First-principles data

Within hybrid DFT (HSE06), the AgInSe3Sn (010) surface (Cmcm) (slab thickness = 13.4 Å) is found to have a calculated energy band gap of 1.76 eV.
Cd substituting for Na in CsRbNa2S2 (P4mm) (1 in 8) was studied in mBEEF (remark: doubtful: it includes the strain energy of another functional's geometry), where its substitution energy equals 2.43 eV.
An Ir atom occupying a Si lattice site in nickel orthosilicate spinel (substituted fraction x = 1/4) was studied in LDA+U, where its total magnetization of the cell equals 15 Bohr magnetons and its maximum site-projected spin moment equals 1.692 Bohr magnetons.
Bi3In4LaO12 (Pm) was studied in PBEsol+D3 (remark: doubtful: it includes the strain energy of another functional's geometry), where its heat of formation equals -1.79 eV atom⁻¹.
Within DFT (PBEsol), BaH4S2Sr3 (Cm) is found to have a speed of sound (longitudinal, polycrystalline) of 4.601 km/s, an aggregate shear-wave velocity VS of 2.659 km/s and an elastic Debye temperature θD of 315.9 K.
Within DFT-LDA, an As atom occupying a Ti lattice site in tetragonal PTO (substituted fraction x = 1/8) is found to have a total magnetization of the cell of 1 Bohr magnetons and a maximum site-projected spin moment of 0.238 Bohr magnetons.
FePtAu4 (C2/m) was studied in DFT (PBEsol), where its DOS within ~0.4 eV of EF equals 0.687 states/eV per atom, its spin polarization near the Fermi level equals -52.99 % and its maximum site-projected spin moment equals 3.024 Bohr magnetons.
Within DFT (r2SCAN), a (010) film of Al5As2P3 (~8 Å slab cut parallel to the {110} planes of the cubic parent structure) is found to have a conduction band minimum below the vacuum level of 4.21 eV.
Within DFT (PBEsol), a Pt atom occupying a Fe lattice site in FeGeSc (P4/nmm) (substituted fraction x = 1/8) is found to have a lattice constant a of 3.791 Å, a lattice constant c of 6.556 Å, an average distance from the impurity site to the 12 nearest atoms of 2.696 Å and a volume change per atom of 1.600 %.
Within hybrid DFT (HSE06), the (10-10) surface of TlNO2 (P3121) (15.9 Å film) (remark: doubtful: the cells may differ in a second way, such as a distortion that only some of them made, so their differences needn't come from the stated change) is found to have a calculated energy band gap of 3.30 eV.
the AlAsGa2N2 (100) surface (Imm2) (slab thickness = 6.8 Å) was studied in hybrid DFT (HSE06) (remark: doubtful: it includes the strain energy of another functional's geometry), where its surface energy per unit area equals 0.90 J m⁻².
A neutral Sn vacancy defect (site 2 of 4) in AuBi2Cu5Sn4 (P3m1) (supercell of 36 atoms) was studied in DFT (r2SCAN), where its mean outward NN displacement Δr around the defect equals 0.003 Å and its max. displacement of host atoms equals 0.086 Å.
A Sr atom occupying a Zr lattice site (8-fold site) in GeO8Zr3 (I-42m) (substituted fraction x = 1/6) was studied in DFT (r2SCAN), where its lattice constant a equals 5.069 Å, its lattice constant c equals 10.96 Å, its average distance from the impurity site to the 8 nearest atoms equals 2.474 Å and its volume change per atom equals 6.745 %.
Within DFT-LDA, L12 Mn3Sb (Pm-3m) is found to have a DOS within ~0.2 eV of EF of 1.443 states/eV per atom, an average band velocity magnitude at EF of 1.825 10⁵ m/s, a spin polarization near the Fermi level of -13.71 % and a maximum site-projected spin moment of 3.072 Bohr magnetons.
Within DFT (r2SCAN), a Ru atom occupying an Y lattice site in 2H-CuO2Y (substituted fraction x = 1/8) is found to have a lattice constant a of 3.484 Å, a lattice constant c of 11.32 Å, an average distance from the impurity site to the 6 nearest atoms of 2.143 Å and a volume change per atom of -2.827 %.
the H6PtRb2 (110) surface (Fm-3m) (slab thickness = 8.9 Å) was studied in hybrid DFT (HSE06), where its ionisation energy equals 6.20 eV.